Computed values

[r2SCAN] monoclinic K2CN2 (C2/m): specific heat capacity at constant volume cV (T = 298 K) = 0.806 kJ/(kg K)
[r2SCAN] trigonal Cs2Al2Sb2O7 (P-3m1): specific heat capacity at constant volume cV (T = 298 K) = 0.367 kJ/(kg K)
[r2SCAN] monoclinic Ho2O2(SO4) (C2/c): specific heat capacity at constant volume cV (T = 298 K) = 0.341 kJ/(kg K)
[r²SCAN+U] rhombohedral NiFeO3 (R3): specific heat capacity at constant volume cV (T = 298 K) = 0.585 kJ/(kg K)
[r2SCAN] Zn2Ge2As3P (C2): specific heat capacity at constant volume cV (T = 298 K) = 0.345 kJ/(kg K)
[r2SCAN] CuGeF6 (P-1): specific heat capacity at constant volume cV (T = 298 K) = 0.642 kJ/(kg K)
[r2SCAN] CsGaH4 (Pnma): specific heat capacity at constant volume cV (T = 298 K) = 0.414 kJ/(kg K)
[r2SCAN] orthorhombic LiCuVO4 (Imma): specific heat capacity at constant volume cV (T = 298 K) = 0.704 kJ/(kg K)
[r2SCAN] orthorhombic ordered Ga0.5Al0.5N (Pmc2_1): specific heat capacity at constant volume cV (T = 298 K) = 0.519 kJ/(kg K)
[r2SCAN] ScGa3N4 (Cm): specific heat capacity at constant volume cV (T = 298 K) = 0.462 kJ/(kg K)
[r2SCAN] tetragonal Zn3P2S8 (P-4n2): specific heat capacity at constant volume cV (T = 298 K) = 0.540 kJ/(kg K)
[r2SCAN] triclinic CsLiN2H4S2O6 (P-1): specific heat capacity at constant volume cV (T = 298 K) = 0.663 kJ/(kg K)
[r²SCAN+U] rhombohedral Co3Sb4O6F6 (R3): specific heat capacity at constant volume cV (T = 298 K) = 0.454 kJ/(kg K)
[r²SCAN+U] monoclinic CaMoSbO6 (C2/c): specific heat capacity at constant volume cV (T = 298 K) = 0.475 kJ/(kg K)
[r²SCAN+rVV10] triclinic C7H6BFO3 (P-1): specific heat capacity at constant volume cV (T = 298 K) = 1.07 kJ/(kg K)
[r²SCAN+rVV10] Cu2MoSe4 (I-42m): specific heat capacity at constant volume cV (T = 298 K) = 0.303 kJ/(kg K)